Calculated properties

Formula & Case & Theory & Remark & Result \\
\hline
the reaction Ru(C6H6)(chd)* → Ru(cyclo[CCHCHCHCHCH])(chd)* + H* on Al-terminated RuAl(100) precovered with 16.1 H per nm² & 1.61 nm² cell, chd: 1,3-cyclohexadiene & rev-vdW-DF2 & the barrier may be too high, as the path starts above the reactants' lowest state & stretched C-H bond length in the TS geometry (bond breaking) 1.26 Å; modulus of the imaginary harmonic frequency of the transition structure on a rigid slab 325 cm⁻¹; Bader charge on the adsorbate in the transition state (net) -0.92 e; ZPE correction to the forward barrier -0.15 eV \\
reaction Ir(EtCp)(chd)* + O* → Ir(cyclo[C(CHCH3)CHCHCHCH])(chd)* + OH* on Ir(111) precovered with 7.4 O per nm² & 1.61 nm² cell, chd: 1,3-cyclohexadiene & rev-vdW-DF2 & - & stretched C-H bond length in the TS geometry (bond breaking) 1.44 Å; H-O bond length in the transition state (forming bond) 1.16 Å; modulus of the imaginary harmonic frequency of the transition structure on a rigid slab 1026 cm⁻¹; Bader charge on the adsorbate in the transition state (net) 0.03 e; ZPE correction to the forward barrier -0.15 eV \\
CH3CHNCH3* → CH3CNCH3* + H* on the Al-terminated Ni2Al3(10-11) surface & - & rev-vdW-DF2 & - & stretched C-H bond length in the TS geometry (bond breaking) 1.55 Å; modulus of the imaginary harmonic frequency of the transition structure on a rigid slab 715 cm⁻¹; Bader charge on the adsorbate in the transition state (net) -1.53 e; ZPE correction to the forward barrier -0.15 eV \\
CH3CH(CH3)NCHCH3* dissociating to CH3CH(CH3)NCCH3* + H* on Al/Cu-terminated η2-CuAl(001) (b < c < a) & - & rev-vdW-DF2 & - & stretched C-H bond length in the TS geometry (bond breaking) 1.59 Å; modulus of the imaginary harmonic frequency of the transition structure on a rigid slab 702 cm⁻¹; Bader charge on the adsorbate in the transition state (net) -1.53 e; ZPE correction to the forward barrier -0.15 eV \\
reaction cod* → cyclo[CH2CH2CHCHCH2CHCHCH]* + H* on Rh(100) & cod: 1,5-cyclooctadiene & rev-vdW-DF2 & - & stretched C-H bond length in the TS geometry (bond breaking) 1.36 Å; modulus of the imaginary harmonic frequency of the transition structure on a rigid slab 386 cm⁻¹; Bader charge on the adsorbate in the transition state (net) -0.14 e; ZPE correction to the forward barrier -0.10 eV \\
the reaction Ni(CH2CHCH2)(Cp)* → Ni(cyclo[CCHCHCHCH])(CH2CHCH2)* + H* on Ni-terminated δ-Ni2Si(100) (axes b < a < c) precovered with 1.9 CH2CHCH2 per nm² & 1.05 nm² cell & rev-vdW-DF2 & the barrier may be too high, as the path starts above the reactants' lowest state & stretched C-H bond length in the TS geometry (bond breaking) 1.63 Å; modulus of the imaginary harmonic frequency of the transition structure on a rigid slab 811 cm⁻¹; Bader charge on the adsorbate in the transition state (net) -0.97 e; ZPE correction to the forward barrier -0.19 eV \\
elementary step CH4* → CH3* + H* on CH3-precovered Ru(10-15) (7.4 CH3/nm²) & 1.35 nm² cell & rev-vdW-DF2 & - & stretched C-H bond length in the TS geometry (bond breaking) 1.55 Å; modulus of the imaginary harmonic frequency of the transition structure on a rigid slab 948 cm⁻¹; Bader charge on the adsorbate in the transition state (net) -0.20 e; ZPE correction to the forward barrier -0.13 eV \\